Computed values

cubic Y3ScO6 [Ia-3] by DD-RSH-CAM with spin-orbit coupling -> theoretical band gap 6.71 eV
NaMgSb [P4/nmm] by HSE06 -> theoretical band gap 1.58 eV
KAg5Si3O9 [P212121] by HSE06 -> theoretical band gap 2.76 eV
cubic SbNOF6 [I2_13] by HSE06 -> theoretical band gap 5.35 eV
tetragonal Cs2AgGaBr4Cl2 [I4/mmm] by TASK -> theoretical band gap 1.32 eV
monoclinic Li3PbBi3ZnCl16 [P2] by an optimally tuned hybrid with spin-orbit coupling -> theoretical band gap 4.11 eV
monoclinic Te7Se2 [P2/c] by HSE06 -> theoretical band gap 1.16 eV
trigonal KZr2Ni2BiSb2 [P3m1] by r2SCAN -> theoretical band gap 0.07 eV
monoclinic Si5C2N4 [Cm] by HSE06 -> theoretical band gap 3.87 eV
tetragonal BaPdF4 [P4/mbm] by HSE06 -> theoretical band gap 3.71 eV
TlLaS2 [R-3m] by r2SCANh -> theoretical band gap 2.85 eV
huntite (CaMg3(CO3)4) by r2SCAN -> theoretical band gap 5.69 eV
rhombohedral (NF3)(CF4) [R3m] by HSE06 -> theoretical band gap 9.53 eV
monoclinic ZnN4H8Cl2 [C2/m] by HSE06 -> theoretical band gap 6.38 eV
Cs3As4P3 [R3] by r2SCAN+rVV10 -> theoretical band gap 1.07 eV
monoclinic TiTaO3N [P2_1] by r2SCANh -> theoretical band gap 3.24 eV
CaGeO3 wollastonite [P-1] by r2SCAN -> theoretical band gap 4.28 eV
Mg3Zn3Mn2Mo7ON14 [P3m1] by HSE06 -> theoretical band gap 1.06 eV
trigonal CaTa3ON5 [P3_2] by HSE06 -> theoretical band gap 3.07 eV
tetragonal aluminium antimonate [I4_1md] by HSE06 -> theoretical band gap 3.46 eV
rhombohedral Mg2AlNbO6 [R3] by DD-r2SCANH with spin-orbit coupling -> theoretical band gap 6.40 eV
trigonal Cs2K4Pd3C6 [P31m] by HSE06 -> theoretical band gap 2.42 eV
Mg5Sn3(CN2)2N6 [R-3m] by PBEsol -> theoretical band gap 2.19 eV
A15 Mo3Pt [Pm-3n] by r2SCAN -> theoretical band gap 0.00 eV [experiment: band gap 0 eV (A15, a metal, no gap)]
trigonal KBa2SnSbH2(CN2) [P3m1] by r2SCAN+rVV10 -> theoretical band gap 1.56 eV
CdHfS3 [R-3] by HSE06 -> theoretical band gap 2.53 eV
rhombohedral Zn3InAlO6 [R3m] by HSE06 -> theoretical band gap 3.11 eV
tetragonal Cs2PtTe8Se8 [P-4b2] by r2SCAN+rVV10 -> theoretical band gap 0.76 eV
SiS2 [P42/mcm] by HSE06 -> theoretical band gap 4.21 eV
trigonal Li6Zn2In4Ga8Se12S5 [P3m1], start: r²SCAN by GW (G0W0@r2SCAN) -> theoretical band gap 1.85 eV
orthorhombic caesium tetrabromozincate [Pnma] by r2SCAN+rVV10 -> theoretical band gap 4.49 eV
orthorhombic Ba2Sn [Pnma] by HSE06 -> theoretical band gap 0.37 eV